Computed values

r2SCAN on HSE06 geometries run on monoclinic HfO2 (space group P21/c), Ca on Hf's site next to Nb on Hf's site, charge 0, spin 1/2, about C1 symmetry, nucleus: Nb with 7 O at 1.86 to 2.32 Å, part of the defect, 3.73 Å from the atom with the most spin (remark: not checked against measurements; this charge is never the stable one) finished: quadrupole coupling eQVzz/h of ⁹³Nb = -71.8 MHz
DD-PBE0 on HSE06 geometries run on monoclinic zirconium(IV) oxide, Ge–Nb complex (GeZr–NbZr), charge -2, spin 1/2, about C1 symmetry, nucleus: Nb with 7 O at 2.00 to 2.28 Å, part of the defect and with the most spin (remark: not checked against measurements) finished: quadrupole coupling eQVzz/h of ⁹³Nb = -109 MHz
DD-PBE0 on HSE06 geometries run on beta-trisilicon tetranitride (space group P63/m), substitutional Nb on the Si site (NbSi), charge -1, spin 1, about Cs symmetry, nucleus: Nb with 5 N at 1.96 to 2.60 Å, part of the defect and with the most spin (remark: not checked against measurements) finished: quadrupole coupling eQVzz/h of ⁹³Nb = 39.9 MHz